Simulation summary

tetragonal Cr2C [#140] was studied in WC, where its heat of formation equals -0.02 eV per atom.